First-principles data

We ran DFT (r2SCAN) on intermetallic ThGa3 [Pm-3m] and found that its net spin moment is 0.00 μB/atom.
When BaNdO(BO3) [R32] is calculated with DFT (r2SCAN), the hydrostatic piezoelectric coefficient d_h is 0.0 pC/N, the max. piezoelectric shear coefficient d_shear is 33.7 pC/N and the maximum thickness-shear electromechanical coupling coefficient k² is 17.6 %.
When CaIn6Sn2 [Fmmm] is calculated with r²SCAN, from the optical spectrum, the conduction-electron plasma energy is 6.55 eV.
When RbCu3Cl4 [I222] is calculated with DFT (r2SCAN), the E_form is -0.99 eV atom⁻¹.